First-principles data

r²SCAN predicts that Cu3Mo (P-1) has a theoretical density of 9.41 g/cc, a formation energy with respect to competing phases of 48 meV per atom, a cohesive energy of 4.28 eV per atom and an electronic DOS g(EF) of 0.37 per eV per atom.